Computed values

PBEsol gives PtPdZn2 (Pmmm, orthorhombic) a d_max from Pt to its first coordination shell of 2.848 Å. r²SCAN gives YSc2N3 (Immm, orthorhombic) (under 4 GPa pressure) a theoretical energy band gap of 0.38 eV. PBEsol+D3(BJ) predicts that anti-Ruddlesden-Popper Ba4Sb2O (I4/mmm, tetragonal) has a theoretical energy band gap of 0.53 eV. PBEsol predicts that Rb2TeCl3Br3 (R3m) has a unit-cell parameter a of 7.443 Å, a c-axis length of 18.06 Å, a mass density of 3.706 g/cm³, a mean NN distance of 2.849 Å, a shortest Cl–neighbor distance in the first coordination shell of 2.546 Å and a d_max from Cl to its first coordination shell of 2.546 Å.